{"formula": "rhombohedral NbGe2Sb", "sg": "R3m", "xc": "SCAN", "density of states within about 0.2 eV of the Fermi level [states/eV per atom]": 0.530, "mean Fermi velocity [10⁵ m/s]": 3.854}
{"formula": "TiAs", "sg": "P63/mmc", "case": "-1.5% uniaxial strain along [1-100], other dimensions held", "xc": "PBE", "mean distance to the nearest neighbour [Å]": 2.552, "shortest distance from Ti to its first shell of neighbours [Å]": 2.525, "longest distance from Ti to its first shell of neighbours [Å]": 2.640}
{"formula": "tetragonal CaCuHfO4", "sg": "I4mm", "xc": "SevenNet-l3i5 (machine-learned potential)", "volume [Å³ per atom]": 12}
{"formula": "PbSnAs2", "sg": "R3m", "xc": "HSE06", "calculated band gap [eV]": 0.8}
{"formula": "trigonal HfSnS2Se2", "sg": "P3m1", "case": "ε_[11-20] = -2.25%, uniaxial", "xc": "SevenNet-l3i5+D3(BJ) (machine-learned potential)", "volume [Å³ per atom]": 24}
{"formula": "hexagonal PtMoTe4", "sg": "P-6m2", "case": "(0001) plane strained biaxially by -2%", "xc": "LDA", "density of states within about 0.2 eV of the Fermi level [states/eV per atom]": 0.407}
{"formula": "orthorhombic ordered W0.75Mo0.25O3", "sg": "Pmm2", "case": "(001) plane strained biaxially by -3%", "xc": "PBEsol", "volume [Å³ per atom]": 14}
{"formula": "YScGaN3", "sg": "P3m1", "xc": "LDA", "hole mass (harmonic mean over directions) [m_e]": 0.628}
{"formula": "B1 hafnium nitride", "xc": "TPSS", "density of states within about 0.2 eV of the Fermi level [states/eV per atom]": 0.299, "mean Fermi velocity [10⁵ m/s]": 11.06}
{"formula": "cubic PbCaZrRuO6", "sg": "F-43m", "xc": "PBE", "formation energy [eV per atom]": -2.0}
{"formula": "orthorhombic niobium pentachloride (NbCl5)", "sg": "Immm", "xc": "PBE", "remark": "doubtful: it includes the strain energy of another functional's geometry", "energy relative to the I4/m structure [meV/atom]": 354.3}
{"formula": "Ti4NbN5", "sg": "R-3m", "xc": "revPBE", "density of states within about 0.2 eV of the Fermi level [states/eV per atom]": 0.408}
{"formula": "monoclinic ordered Zr0.25Ti0.75O2", "sg": "Cm", "case": "biaxially strained by +3% in the (010) plane, cell otherwise fixed", "xc": "PBEsol", "hole mass (harmonic mean over directions) [m_e]": 2.278, "energy relative to the unstrained cell [meV/atom]": 23.29, "mean in-plane stress, positive in tension [GPa]": 9.433}
{"formula": "orthorhombic ZnIn2S2Se2", "sg": "Cmm2", "xc": "LDA", "volume [Å³ per atom]": 24}
{"formula": "orthorhombic Co2Al13Cd", "sg": "Amm2", "xc": "PBEsol", "calculated band gap [eV]": 0.0}
{"formula": "orthorhombic K2Zn2Cr2O7", "sg": "Pnn2", "xc": "PBE+U", "largest spin moment on one atom [μB]": 2.010}